Computed values

With r2SCAN meta-GGA, we obtain for a (101̄1) slab of Sr₂RhRuO₆ [R3̄] (top layer a half layer of Rh, then O, from the bulk band edges) a CBM depth below vacuum of 3.88 eV.

Calculations on a random alloy of IrSbS0.25Te0.75 [P213] with r2SCAN meta-GGA yield an E_mix of 37.9 meV atom⁻¹, a regular-solution interaction parameter of 0.607 eV per shared site, a ρ of 10.75 g/cc and a departure of the cell volume from Vegard's law (positive if larger) of 0.6 %.

Calculations on the (10-1) surface of Sc3SbSe2 [C2/c] (ending in Sc3SbSe2 over Sc3SbSe2) with r2SCAN meta-GGA yield a surface relaxation Δz of the outer Sc atoms (relative to the slab center, outward positive) of -0.24 Å, a surface relaxation Δz of the outer Se atoms (relative to the slab center, outward positive) of 0.07 Å and a surface relaxation Δz of the outer Sb atoms (relative to the slab center, outward positive) of 0.41 Å.

With r2SCAN meta-GGA, we obtain for the (210) surface of LiCaSb [Pnma] (ending in Sb over Ca) a tensile surface stress τ averaged over in-plane directions of 0.3 N/m.

Calculations on interstitial potassium (Kᵢ) diffusion in InP (zinc-blende, charge state +1) with RPA+ on r2SCAN's orbitals yield an E_mig for diffusion in three dimensions of 1.31 eV.

With HSE06 hybrid DFT, we obtain for a germanium–titanium defect pair (GeZr–TiZr) in monoclinic ZrO₂ [P2₁/c] a binding energy Eb for Fermi energy at mid-gap (energy released on pairing) of 0.22 eV, a binding energy Eb for Fermi energy at the conduction band edge (energy released on pairing) of -0.24 eV and a binding energy Eb for neutral defects (energy released on pairing) of 0.22 eV.

With DD-RSH-CAM, we obtain for antisite oxygen on the phosphorus sublattice (OP) in LaZnPO [P4/nmm] an E(+/-) - E_VBM of 1.38 eV and an E_CBM - E(+/-) of 0.36 eV.

With DD-RSH-CAM, we obtain for niobium at the titanium position (NbTi) in cubic SrTiO₃ (remark: The perfect crystal gains by a distortion that a defect or a carrier set off in another calculation, so it is probably unstable at 0 K, and these numbers are for the undistorted form) an emission FWHM at 300 K for hole capture in charge state 0 of 0.65 eV.

With r2SCAN+rVV10, we obtain for C₁₂H₁₃CdNO₆S₂ [P2₁] an out-of-plane distance between a layer's outermost nuclei of 14.58 Å, a monolayer strain on release from the crystal of 0.0 %, a basal spacing of the crystal of 14.25 Å and a closest interlayer contact distance of 2.79 Å.

Calculations on a (101) slab of MnFeCo₂ [P4/mmm] (top layer a half layer of Fe, then Co) with r2SCAN meta-GGA yield a tensile surface stress τ averaged over in-plane directions of 1.1 N/m.

Calculations on a self-trapped hole in CdZn4Se5 [R3m] with r2SCAN meta-GGA (remark: no self-trapped carrier was found) yield a trapping energy of 0.00 eV.

Calculations on a missing boron atom (VB) in rhombohedral BS with r2SCAN+rVV10 with HSE06 band edges (remark: further charges may be stable) yield a zero-phonon line for hole capture in charge state -2 of 2.57 eV, a Franck-Condon shift dFC for capture of a hole by a center of charge -2 of 0.40 eV, a mean phonon energy Eph for capture of a hole by the -2 charge state of 40 meV, a classical barrier for nonradiative hole capture in charge state -2 of 3.01 eV, a luminescence peak if a centre of charge -2 captures a hole radiatively of 2.18 eV and an emission FWHM at 300 K for hole capture in charge state -2 of 0.37 eV.

With r2SCAN+rVV10 with HSE06 band edges, we obtain for boron at the tin position (BSn) in Ga₄SnSb₂Se [I4̄2m] (at the chemical potential limit most favorable to the defect) a ΔEf(q = 0) with the Fermi energy at the VBM of 1.50 eV and a ΔEf(q = -1) with the Fermi energy at the VBM of 1.52 eV.

With r2SCAN with HSE06 band edges, we obtain for As on Si's site in BaSi4O9 [P321] (site 1a at 0 0 0) a zero-phonon line for hole capture in charge state -1 of 3.55 eV, a Franck-Condon shift dFC for capture of a hole by a center of charge -1 of 1.51 eV, a mean phonon energy Eph for capture of a hole by the -1 charge state of 70 meV, a Huang–Rhys factor (lower bound) for hole capture in the -1 charge state of 21.6, a classical barrier for nonradiative hole capture in charge state -1 of 0.68 eV and a luminescence peak if a centre of charge -1 captures a hole radiatively of 2.03 eV.

Calculations on a (001) slab of C₉H₇AgBF₄N₇ [P2₁/m] (top layer 2 F, then B, from the bulk band edges) with r2SCAN+rVV10 yield a CBM depth below vacuum of 4.35 eV.

With r2SCAN+rVV10, we obtain for a random alloy of Cd0.625Ti0.375S [P63mc] (remark: The cell didn't keep the structure that is given, since its atoms moved up to 1.2 Å from their sites, so its values are those of a distorted form) an enthalpy of formation of -0.89 eV per atom.

With r2SCAN meta-GGA, we obtain for BaCu₆As₂ [P4/mmm] a volume of 16.9 A^3/atom.

With r2SCAN+rVV10 with HSE06 band edges, we obtain for 1T-HfS₂ [P3̄m1] an EC − EF at the n-type dopability limit of -0.91 eV.

Calculations on oxygen vacancy hopping in In₂O₃ (bixbyite, charge state +2) with RPA+ on HSE06's orbitals (remark: not checked against measurements) yield a barrier height for a single migration step of 2.83 Å (second-shortest distance) of 1.21 eV.

With r2SCAN meta-GGA, we obtain for a (010) slab of Al₂Ti₇O₁₅ [C2/m] (top layer Al₂Ti₇O₁₅, then Al₂Ti₇O₁₅) a surface energy per unit area of 1.67 J m-2.

Calculations on a (103) slab of ScZr₂N₂ [Immm] (top layer ScZr₂N₂, then ScZr₂N₂) with r2SCAN meta-GGA yield a surface relaxation Δz of the outer Zr atoms (relative to the slab center, outward positive) of -0.07 Å, a surface relaxation Δz of the outer N atoms (relative to the slab center, outward positive) of 0.07 Å and a surface relaxation Δz of the outer Sc atoms (relative to the slab center, outward positive) of -0.13 Å.

Calculations on a (011̄2) slab of Hf₃NbAl₈ [R3m] (top layer 2 Hf, then 2 Al and, on the other side, top layer 6 Al, then HfNb) with r2SCAN meta-GGA yield an avg. surface energy γs of 1.57 J m-2 and a directionally averaged mean tensile surface stress f of 2.5 N/m.

Calculations on a sulfur–scandium defect pair (SC–ScSi) in 4H-SiC [P6₃mc] with HSE06 hybrid DFT yield a magnetic moment (q = +1) of 0 μ_B.

Calculations on Ba₂PtSi [R3m] with r2SCAN+rVV10 yield a DOS at EF with SOC of 0.79 per eV per atom.